{"compound": "Ta2Nb3W", "space_group": "R-3m", "method": "PET-OMat-S (machine-learned potential)", "modulus of rigidity (Hill average) [GPa]": 56.12, "E_VRH [GPa]": 154.0, "elastic modulus C11 [GPa]": 260.4, "elastic modulus C12 [GPa]": 152.2, "elastic modulus C13 [GPa]": 171.4, "elastic modulus C33 [GPa]": 296.9}
{"compound": "ZrPd3B", "space_group": "Pm-3m", "method": "MACE-MPA-0 (machine-learned potential)", "modulus of rigidity (Hill average) [GPa]": 17.79, "E_VRH [GPa]": 51.60, "elastic modulus C11 [GPa]": 262.8, "elastic modulus C12 [GPa]": 128.8, "elastic modulus C44 [GPa]": 3.99, "polycrystalline Poisson's ratio ν (Hill average)": 0.450}
{"compound": "Al2GeSe", "space_group": "I-42d", "method": "PET-OMAD-S (machine-learned potential)", "modulus of rigidity (Hill average) [GPa]": 27.62, "E_VRH [GPa]": 71.44, "elastic modulus C11 [GPa]": 80.66, "elastic modulus C12 [GPa]": 47.96, "elastic modulus C13 [GPa]": 43.99, "elastic modulus C33 [GPa]": 84.65}
{"compound": "Ta2Ru", "space_group": "I4/mmm", "method": "PET-OMAD-S (machine-learned potential)", "modulus of rigidity (Hill average) [GPa]": 70.89, "E_VRH [GPa]": 192.9, "elastic modulus C11 [GPa]": 296.4, "elastic modulus C12 [GPa]": 224.8, "elastic modulus C13 [GPa]": 183.5, "elastic modulus C33 [GPa]": 300.7}